We ran r2SCAN meta-GGA on V₂O₅ (vanadia) (P4/n) and found that its dimensionless Fröhlich parameter α (electrons) is 2.75, its electron Fröhlich polaron binding energy E_pol is 224.6 meV, its large-polaron mass m_pol (electrons) is 3.799 mₑ, its dimensionless Fröhlich parameter α (holes) is 4.39, its Fröhlich polaron binding energy for holes is 376.5 meV and its hole large-polaron effective mass is 15.266 mₑ.

When rocksalt strontia (Fm3̄m) is calculated with r2SCAN meta-GGA, the dimensionless Fröhlich parameter α (electrons) is 2.56, the electron Fröhlich polaron binding energy E_pol is 154.3 meV, the large-polaron mass m_pol (electrons) is 0.909 mₑ, the dimensionless Fröhlich parameter α (holes) is 4.31, the Fröhlich polaron binding energy for holes is 267.7 meV and the hole large-polaron effective mass is 4.932 mₑ.

We ran r2SCAN meta-GGA on rhombohedral potassium niobium oxide and found that its dimensionless Fröhlich parameter α (electrons) is 2.28, its electron Fröhlich polaron binding energy E_pol is 208.2 meV, its large-polaron mass m_pol (electrons) is 1.798 mₑ, its dimensionless Fröhlich parameter α (holes) is 3.48, its Fröhlich polaron binding energy for holes is 323.4 meV and its electronic dielectric constant used for the polaron calculation is 4.87.

We ran r2SCAN meta-GGA on CaSi(BO₃)₂ (R3̄) and found that its dimensionless Fröhlich parameter α (electrons) is 4.25, its electron Fröhlich polaron binding energy E_pol is 384.0 meV, its large-polaron mass m_pol (electrons) is 6.031 mₑ, its dimensionless Fröhlich parameter α (holes) is 6.20, its electronic dielectric constant used for the polaron calculation is 2.97 and its static relative permittivity ε_s entering the polaron model is 8.4.